r²SCAN gives orthorhombic Fe6K2O7 [#58] a net magnetic moment of 0.00 μB/atom.

GGA-PBEsol gives mu-phase Fe6Ta7 (+1.6% biaxial strain in the (0001) plane, other dimensions held) a net magnetic moment of 0.50 μB/atom.